Computed values

At the r²SCAN+D3(BJ) level, Hf3NbSe8 (P-6m2) (on the lattice of Mo3NbSe8) shows a DOS near E$_F$ (about ±0.4 eV) of 0.351 states/eV per atom.
According to DFT (r2SCAN), orthorhombic PdPu (Pnma) has a DOS near E$_F$ (about ±0.2 eV) of 1.560 states/eV per atom, a spin polarization near the Fermi level of 68.89 % and a max. atomic spin moment m$_s$ of 5.230 μB.
At the DFT-PBEsol level, tetragonal CuPb$_4$Se$_2$Te$_3$ (I4mm) shows an E$_f$ of -0.2 eV per atom.
According to DFT-PBEsol, rhombohedral Al$_7$P$_4$Sb$_3$ (R3) (ε$_{biax}$ = -3% in the (11-20) plane) has a calculated smallest valence-to-conduction band gap at the same k-point of 1.205 eV.